Computed values

r2SCAN meta-GGA predicts that orthorhombic AsGaLuP [Pmm2] ((010) in-plane biaxial strain of +0.8%) has a calculated direct band gap of 1.039 eV.